DFT results

r2SCAN gives tetragonal NiMgLaN₃ (space group I4mm, #107) an average volume per atom of 17.9 A^3/atom.

r2SCAN gives orthorhombic Al₃SrB (space group Pmmm, #47) an average volume per atom of 19.6 A^3/atom.

r2SCAN predicts that YMn3O5 (space group P63/mmc) has an average volume per atom of 12.8 A^3/atom.

r2SCAN gives monoclinic ScLa₃Ge₃ (space group P2₁/c, #14) an average volume per atom of 27.7 A^3/atom.